hybrid DFT (HSE06) predicts that titanium in an interstitial position (Tiᵢ) in Si (charge +2, spin 1, about C3v symmetry, nucleus: Si with 4 Si at 2.34 to 2.42 Å and 1 Ti at 2.51 Å, 2.51 Å from the atom with the most spin) (remark: the isotropic part lacks core polarization) has a ²⁹Si principal hyperfine coupling constant (smallest in magnitude) of 4.23 MHz, a middle principal silicon-29 HFC value by magnitude of 4.23 MHz and a ²⁹Si principal hyperfine coupling constant of largest magnitude of 5.55 MHz.